We ran HSE06+D3 on AlSbTeZn (P3m1) and found that its calculated bandgap energy is 1.5 eV.